| compound | symmetry | system | theory | remark | conduction-band effective mass [mₑ] |
|---|---|---|---|---|---|
| In2Sc2YN5 | C2/c, No. 15 | - | PBEsol | - | 0.70 |
| Al2Mg2Se5 | P-3m1, No. 164 | at p = 1 GPa | LDA | - | 0.17 |
| BiSc2SbSe6 | Cm, No. 8 | - | HSE06+D3(BJ) | - | 0.42 |
| MoW2Se6 | P-6m2, No. 187 | biaxially strained by +1.5% in the (0001) plane, cell otherwise fixed | rev-vdW-DF2 | doubtful | 0.77 |
| CH2Br2 | C2/c | - | rVV10 | - | 0.70 |
| GaBr2 | C2/m | at 1.5 GPa | LDA | - | 0.28 |
| SrPbH2O2ClBr | P3m1 | +0.8% uniaxial strain along [11-20] | HSE06 | - | 0.51 |
| C6Al2Cl10N2S4 | P-1, No. 2 | at p = 0.5 GPa | r²SCAN+D3(BJ) | doubtful | 1.96 |